DFT results

According to PBEsol, zircon-type TmCrO4 has a highest spin moment of any atom of 1.522 μB.